Simulation summary

| formula | space group | system | method | result |
|---|---|---|---|---|
| MAX-phase CGaTa$_2$ | - | - | r2SCAN | atomic volume 14.2 A^3/atom |
| TiMoAs2 | Pmc21 | - | PET-OMat-S (machine-learned potential) | E$_{form}$ -0.57 eV/atom |
| Ag$_2$O$_2$Pd | Immm, no. 71 | (010) in-plane biaxial strain of +1% | PBEsol | energy difference ΔE with respect to the unstrained lattice 0.932 meV/atom; average of the two in-plane principal stresses (tension taken as positive) 1.315 GPa |
| Al$_3$In$_3$P$_5$Sb | P3m1, no. 156 | - | r2SCAN | atomic volume 24.3 A^3/atom |
| Ni2In-type F$_2$Sr | P6$_3$/mmc, no. 194 | at 12 GPa | HSE06 | calculated direct band gap 9.002 eV; median of the optical transition energies 17.38 eV |
| CdHg$_4$S$_2$Se$_4$Zn | Cm, no. 8 | - | HSE06 | E$_{form}$ -0.45 eV/atom |
| B$_2$NbW | Amm2, no. 38 | - | r2SCAN | density of states within about 0.2 eV of the Fermi energy 0.352 states/eV per atom |
| IrCuS4 | Cmmm | - | PBEsol | atomic volume 17.3 A^3/atom |